First-principles data

Crystal & Symmetry & Case & Functional & Remark & Result \\
\hline
TiTaO4 & P21/c & - & r2SCAN & - & cell length a 5.606 Å; b 4.716 Å; c lattice constant 5.636 Å; ρ 7.145 g/cm3; average nearest-neighbor distance 1.982 Å; conventional-cell β 114.0 deg \\
CoSi$_3$Zr$_3$ & C2/m & - & PBEsol & - & DOS within ~0.4 eV of E$_F$ 0.548 states/eV per atom \\
Al$_2$Rb$_2$S$_3$Se & P1 & - & r2SCAN & - & strong-absorption onset (α = 10 μm⁻¹) 4.779 eV; reflectivity at 589 nm 11.25 %; RI at 589 nm 2.009; 589 nm extinction coefficient 0.000; RI at 193 nm 2.602; 193 nm extinction coefficient 1.220 \\
S$_8$V$_9$ & P1 & neutral vanadium vacancy (site 5 of 9), supercell size: 34 atoms, chemical potential limit: V-rich & PBEsol & - & formation energy 1.94 eV \\
PbSe$_2$Sn & - & two-dimensional structure & LDA & doubtful & electron affinity χ 5.18 eV \\
Hf$_6$InPb & P-6m2 & - & r2SCAN & - & average volume per atom 21.8 Å^3/atom \\
CaMgAl & P-62m & (10-10) surface, 13.5 Å film & PBEsol & - & γ$_{surf}$ 0.97 J m-2 \\
CaCdHP & P6$_3$mc & (11-20) surface, 10.5 Å thick & LDA & - & VBM depth below vacuum 4.40 eV \\
Y3IrPd2Al3 & P-62m & - & HISS & - & computed band gap 0.00 eV \\
Ni$_5$Pd$_4$ & I4/mmm & - & MEAM (force field) & - & average volume per atom 12.8 Å^3/atom \\
Ni$_2$SSe$_3$ & - & neutral Ni-on-Se antisite (site 3 of 3) in a sheet, 36-atom supercell, referenced to the pure elements & PET-OMat-S (machine-learned potential) & - & formation energy 1.40 eV \\
Cu2ZnGeTe4 & I-42m & Co substituting for Ge, 1 in 4 & PBEsol & doubtful & substitution energy 0.78 eV \\
TiV$_5$ & C2/m & Sc atom occupying a Ti lattice site, site fraction 1/4 & PBEsol & - & DOS within ~0.4 eV of E$_F$ 1.555 states/eV per atom \\
La8PtAu2 & C2/m & (110) surface, 10.0 Å film & HSE06 & doubtful: it includes the strain energy of another functional's geometry & γ$_{surf}$ 0.82 J m-2 \\
Br$_4$Cl$_2$K$_2$Nb & C2/m & (110) surface, 11.7 Å thick & PET-MAD-S 1.6 (machine-learned potential) & - & γ$_{surf}$ 0.07 J m-2 \\
AgAu$_2$Pd$_5$ & Pbam & Li atom occupying an Ag lattice site, site fraction 1/4 & PET-OMat-S (machine-learned potential) & - & substitution energy -1.08 eV \\
Co4Pt5Ni4 & I4/m & - & r2SCAN & - & DOS within ~0.4 eV of E$_F$ 0.863 states/eV per atom; DOS spin polarization near E$_F$ -64.38 %; largest single-site spin moment (m$_{max}$) 2.156 μ_B \\
S$_2$Se$_2$SnV & P2/m & - & MS0 & - & magnetization M 0.19 μB/atom \\
CsKNa$_2$Te$_2$ & P-3m1 & - & r2SCAN & - & computed band gap 2.55 eV \\
Ga$_3$In$_5$Se$_8$ & Pm & S atom occupying a Se lattice site (site 8 of 8), x_S = 6.25% & HSE06+D3(BJ) & doubtful: differences from other cells or methods may come from unequal k-meshes, smearings or other settings & computed widest gap in the density of states around E$_F$ 1.242 eV; computed gap between the highest occupied and lowest unoccupied levels 1.242 eV \\
Cs4RhO4 & I4/m & (100) surface, 17.2 Å film & PBEsol & not the ground state & VBM depth below vacuum 1.76 eV \\
TiRhCoZn & F-43m & (110) surface, 8.3 Å film & HSE06 & doubtful: it includes the strain energy of another functional's geometry & γ$_{surf}$ 2.46 J m-2 \\
InSSbSn & R3m & (11-20) surface, 4.8 Å thick & HISS+SOC & doubtful: it includes the strain energy of another functional's geometry & γ$_{surf}$ 0.28 J m-2 \\
Hf$_2$S$_3$Se & P2$_1$/m & two-dimensional structure, layer number N = 1 & r2SCAN+D3(BJ) & - & VBM depth below vacuum 6.36 eV \\